Calculated properties

formula; space group; functional; average volume per atom [A^3/atom]
AgScPBr; R3m; GGA-PBE; 24.3